Simulation summary

| crystal | symmetry | system | functional | remark | surface energy [J/m²] |
|---|---|---|---|---|---|
| (10-10) Al3MnY3Ge2 surface | P-62m | d_slab = 11.9 Å | MS0 | not the ground state; doubtful: it includes the strain energy of another functional's geometry | 1.24 |
| (100) GaPd7As2 surface | I4/mmm | d_slab = 3.9 Å | MACE-MPA-0 (machine-learned potential) | - | 1.00 |
| (010) Sn3AuSb surface | P2_1/c | d_slab = 4.5 Å | rev-vdW-DF2 | doubtful: it includes the strain energy of another functional's geometry | 0.40 |
| Hf2Al | I4/mcm | (100) surface, 16.9 Å film | GGA-PBEsol | - | 2.18 |
| (110) GaAgPd2 surface | P4/mmm | d_slab = 4.1 Å | HSE12s | doubtful: it includes the strain energy of another functional's geometry | 1.07 |
| Fe4ZnGa | C2/m | (100) surface, 3.5 Å film | GGA-PBEsol | - | 2.63 |
| Y3CuAl5 | P-62m | (10-10) surface, 12.0 Å film | GGA-PBEsol | - | 1.42 |
| Ag4Zn5Al | P4/mmm | (110) surface, 5.9 Å film | HSE06 | doubtful: it includes the strain energy of another functional's geometry | 0.91 |